At the r2SCAN level, ScCo$_{4}$Al$_{8}$ (I4/mmm) shows a formation energy from the elements of -0.46 eV/atom.

According to r2SCAN, ZrTaFe$_{2}$ (P4/mmm) has a C$_{11}$ of 301 GPa, a C$_{12}$ of 107 GPa, a C$_{13}$ of 114 GPa, a C$_{33}$ of 265 GPa, a C$_{44}$ of 47.7 GPa and a C$_{66}$ of 54.5 GPa.

At the r2SCAN level, Ni$_{6}$Rh$_{2}$Zn (C2/m) shows an unscreened plasma frequency of 4.36 eV, a v$_{F}$,rms of 3.16 ×10⁵ m/s, a product of resistivity and mean free path of 11.5 ×10⁻¹⁶ Ω m², a lowest plasma frequency ω$_{p}$ of 3.95 eV, a ħω_p (max) of 4.68 eV and a product of resistivity and electron mean free path along the most favourable axis of 10.6 ×10⁻¹⁶ Ω m².

At the r2SCAN level, CeAuSiH (P-3m1) shows an electronic density of states at the Fermi level N(E$_{F}$) of 0.30 per eV per atom.